According to r2SCAN+U, with Eu²⁺ and U = 5 eV, tetragonal EuCuSeF in P4/nmm (U: 5, valence: 2) has a position of the highest filled 4f level by r2SCAN+U of -0.8 eV and a position of the lowest empty 4f level by r2SCAN+U of 9.9 eV.
At the r2SCAN+U, with Tm³⁺ and U = 5 eV level, rhombohedral Tm₂SiI₂ in R-3m (U: 5, valence: 3) shows a position of the highest filled 4f level by r2SCAN+U of -5.6 eV and a position of the lowest empty 4f level by r2SCAN+U of 0.8 eV.
At the r2SCAN+U, with Ho³⁺ and U = 5 eV level, orthorhombic holmium indium chloride HoInCl₆ in F222 (U: 5, valence: 3) shows a position of the highest filled 4f level by r2SCAN+U of -3.5 eV and a position of the lowest empty 4f level by r2SCAN+U of 4.6 eV.
According to r2SCAN+U, with Ce³⁺ and U = 5 eV, CePd2Ga3 in P6/mmm (U: 5, valence: 3) has a position of the highest filled 4f level by r2SCAN+U of -2.9 eV and a position of the lowest empty 4f level by r2SCAN+U of 3.0 eV.
At the r2SCAN+U, with Gd³⁺ and U = 5 eV level, Cs5GdO4 in Cm (U: 5, valence: 3) shows a position of the highest filled 4f level by r2SCAN+U of -4.5 eV and a position of the lowest empty 4f level by r2SCAN+U of 7.2 eV.
At the r2SCAN+U, with Eu²⁺ and U = 5 eV level, tetragonal europium titanium oxide Eu₂TiO₄ in I4/mmm (U: 5, valence: 2) shows a position of the highest filled 4f level by r2SCAN+U of 2.1 eV and a position of the lowest empty 4f level by r2SCAN+U of 12.7 eV.